First-principles data

Formula & Space group & System & Functional & Remark & Result \\
\hline
Ge4SeS3 & P-1 & C on S's site, an ordered alloy, on the 2i site with 3 Ge neighbours at a mean 2.43 Å & r²SCAN+rVV10 & - & minimum C–Ge interatomic distance in charge state 0 1.84 angstrom; carbon displacement from the lattice site in the 0 charge state 0.54 angstrom; minimum C–Ge interatomic distance in charge state -1 2.02 angstrom; carbon displacement from the lattice site in the -1 charge state 0.29 angstrom; minimum C–Ge interatomic distance in charge state -2 2.04 angstrom; carbon displacement from the lattice site in the -2 charge state 0.28 angstrom \\
cubic Y$_{2}$O$_{3}$ & No. 206 & calcium dopant on an yttrium site complexed with a calcium dopant on an yttrium site, defect charge -1, S = 1/2, Y positions (6 × O, d$_{avg}$ = 2.28 Å) and (6 × O, d$_{avg}$ = 2.28 Å), ~C1 point symmetry & PBEsol on HSE06 geometries & this charge is never the stable one & summed spin population Σρ(Ca) 0.00 electrons; summed spin population Σρ(O) 1.02 electrons; summed spin population Σρ(Y) -0.02 electrons \\
HfB$_{2}$ & No. 191 & nitrogen diffusing interstitially, highest saddle point for diffusion in the (001) plane, N coordinated by 1 B & r2SCAN meta-GGA & - & partial charge on nitrogen from Bader analysis -1.88 e; Bader atomic volume of nitrogen 8.8 Å³ \\
decomposition of surface-bound Al(CH$_{3}$)$_{3}$Cl to surface-bound Al(CH$_{3}$)$_{3}$ and chlorine adatom on Rh(100) & - & - & harmonic transition-state theory on optB88-vdW//rev-vdW-DF2 & the same calculation in rev-vdW-DF2 missed its lab check on barriers; further bonds break past the saddle & log10(k$_{1}$/s⁻¹), forward step, T = 200 °C 9.9; log10(k$_{1}$/s⁻¹), forward step, T = 300 °C 10.4; log10(k$_{1}$/s⁻¹), forward step, T = 400 °C 10.8; common logarithm of the rate constant of the back reaction in s⁻¹ per site, at 300 °C and unit coverages 2.1 \\
HMe-amd adsorbed on Al-terminated NiAl(100) & - & HMe-amd: N,N'-dimethylacetamidine & RPBE//rev-vdW-DF2 & the same calculation in rev-vdW-DF2 missed its lab check & binding energy to the surface (negative if bound) -1.73 eV; reaction energy to form it from the gases CH$_{4}$, NH$_{3}$ and H$_{2}$ 3.59 eV \\
RhAl & No. 221 & titanium dopant on a rhodium site & r2SCAN meta-GGA & not checked against measurements & solution energy of Ti relative to bulk Ti and bulk Rh 2.32 eV \\
amorphous In-Ga-Zn oxide (In:Ga:Zn = 2:3:1) & - & O atom (bonded to 2 In and 2 Ga; 2.45 Å from the defect) at an O vacancy holding two H (charge +2; as one H on metal and a hydroxyl; the missing O was bonded to 2 In and 2 Ga; nearest metals Ga at 1.9 Å, Ga at 2.4 Å, In at 2.5 Å, In at 3.0 Å and In at 3.4 Å) & r2SCAN meta-GGA & such values missed their lab check; a learned potential made the glass & ¹⁷O NMR quadrupolar coupling parameter C_Q 3.56 MHz; asymmetry η$_{Q}$ of the quadrupole coupling tensor 0.76 \\
N_O in amorphous Ga-Zn oxide (Ga:Zn = 2:1) & - & O site, originally CN = 3 with r(O–Ga) = 1.80, 1.84 Å and r(O–Zn) = 2.13 Å, E$_{C}$ − E$_{F}$ = 0, w.r.t. ½N$_{2}$ and ½O$_{2}$ & DD-PBE0 & a learned potential made the glass; not checked against measurements, and a related check on crystals missed; one site in one model & formation energy in charge state +1 6.34 eV; formation energy in charge state -1 2.42 eV \\